Calculated properties

[r2SCAN ΔSCF on r2SCAN+rVV10 geometries] bare Cu(111), Bi atom (bonded to 3 Cu of the surface) of reacted BiCl3 (split into Bi (on Cu) and 3 × Cl (on Cu)), coverage 1.14 per nm² (remark: its lab check passed, but had no case like this; its calibration, in a metal, may not carry over; other products may be lower): core-level Bi 4f7/2 binding energy (from the Fermi level, calibrated to one measured line) = 156.23 eV
[HISS] β-Ga2O3, palladium substituting for gallium (Pd_Ga), on Ga bonded to 6 O at 2.00 Å on average, magnetization 1 μB per cell at charge 0 and 2 μB per cell at charge -1 (remark: the host also self-traps holes; from an extrapolated curve; such barriers missed their lab check, and real ones can be far lower): classical capture barrier from the configuration-coordinate curves (hole capture at charge -1) = 0.93 eV
[optB88-vdW//rev-vdW-DF2] the reaction SiH3Cl* → SiH2Cl* + H* on Si-terminated Mo3Si(110) precovered with 7.4 Br per nm², 1.35 nm² cell (remark: the same calculation in rev-vdW-DF2 missed its lab check on clean surfaces' barriers; the layer rearranges into a higher form than its reference, and a lower one may exist; it binds differently on the clean surface): energy of the transition state less that on the clean surface, both relative to the gas = 1.99 eV
[LAK on r2SCAN geometries] a-Ga-Zn-O (cation ratio Ga:Zn = 1:1), O atom (bonded to 3 Ga; 2.68 Å from the defect) at interstitial H (charge +1; as a hydroxyl; nearest metals Ga at 2.4 Å, Zn at 2.4 Å, Ga at 2.7 Å, Ga at 2.7 Å and Zn at 2.9 Å) (remark: such values missed their lab check; a learned potential made the glass; includes a lasting rearrangement of the glass): quadrupole coupling C_Q of ¹⁷O = 3.81 MHz
[DFT-HSE06] HfSiO4 (I41/amd), nickel substituting for hafnium (Ni_Hf), most stable geometry for each charge state (remark: the supercell may bias an open shell's anisotropy; not checked against measurements): lowest principal value of the elastic dipole (positive if it expands the crystal) (charge 0) = -3.1 eV, middle principal value of the elastic dipole (positive if it expands the crystal) (charge 0) = 4.8 eV, highest principal value of the elastic dipole (positive if it expands the crystal) (charge 0) = 12.3 eV
[r2SCAN+rVV10] bare Mo(110), band of the O-H stretch of OH bonded to three Mo (one mode per cell) at the reacting site before the step OH* → O* + H* (earlier: OH is adsorbed alone), 1.1 nm² cell (remark: not checked against measurements): infrared intensity (per cell, field normal to the surface) = 46 km/mol
[DFT-HSE06] rhombohedral YOF, platinum substituting for yttrium (Pt_Y) (remark: spin-orbit coupling matters here, and is left out; less sure for a partly filled d or f shell; the host's gap may be too narrow): transition level above valence band (-1/-3) = 4.63 eV, transition level below conduction band (-1/-3) = 2.01 eV
[rev-vdW-DF2//r2SCAN+rVV10] SiF4 adsorbed on Cl-terminated Si(111), with one Cl on each top Si atom, molecularly adsorbed at 0.87 per nm² (remark: not checked against measurements): adsorption energy (negative if bound) = -0.14 eV